Computed values

Q: What does r²SCAN+D4 give for the neutral point defect $\mathrm{V_{Zn}}$ (site 2 of 3) in rhombohedral Be$_{3}$CdZn$_{3}$S$_{7}$ [R3m] (42-atom cell) (remark: doubtful: the moment doesn't fit the electron count, so bands are partly filled on this k-mesh)?
A: The net magnetic moment of the simulation cell (spin only) is 0.859 μ_B and the maximum site-projected spin moment is 0.313 μ_B.

Task: estimate the r2SCAN result for the neutral point defect $\mathrm{V_{Y}}$ (7-fold site) in orthorhombic Y$_{2}$MnS$_{4}$ [Cmc2$_{1}$] (28-atom cell) (remark: not the ground state).
Answer: net magnetic moment of the simulation cell (spin only) 17 μ_B and maximum site-projected spin moment 4.399 μ_B

Q: What does r2SCAN give for the point defect $\mathrm{Cu_{Cd}}$ in tetragonal cadmium indium oxide [I4$_{1}$/amd] (1 in 4)?
A: The net magnetic moment of the simulation cell (spin only) is 1 μ_B and the maximum site-projected spin moment is 0.703 μ_B.

Task: estimate the optPBE-vdW result for the neutral point defect $\mathrm{Au_{Mg}}$ in triclinic MgAuF$_{5}$ [P$\bar{1}$] (28-atom cell).
Answer: net magnetic moment of the simulation cell (spin only) 1.001 μ_B and maximum site-projected spin moment 0.574 μ_B

Q: What does r2SCAN give for Cr substituting for Ni in Na2NiO2 [Cmc21] (1 in 6)?
A: The net magnetic moment of the simulation cell (spin only) is 4 μ_B.

Q: What does r2SCAN give for the point defect $\mathrm{Hf_{W}}$ in α-tungstic oxide [P4/nmm] (25% Hf) (remark: doubtful)?
A: The net magnetic moment of the simulation cell (spin only) is 2 μ_B and the maximum site-projected spin moment is 0.714 μ_B.

Q: What does rMGGAC give for the point defect $\mathrm{As_{O}}$ (site 1 of 4) in monoclinic Ba$_{2}$ZnO$_{3}$ [C2/c] (1 in 12) (remark: doubtful: the moment doesn't fit the electron count, so bands are partly filled on this k-mesh)?
A: The net magnetic moment of the simulation cell (spin only) is 0.506 μ_B and the maximum site-projected spin moment is 0.180 μ_B.

Task: estimate the PBEsol result for the point defect $\mathrm{Mn_{Sc}}$ in cubic Sc$_{4}$C$_{3}$ [I$\bar{4}$3d] (1 in 16).
Answer: net magnetic moment of the simulation cell (spin only) 1.927 μ_B and maximum site-projected spin moment 1.193 μ_B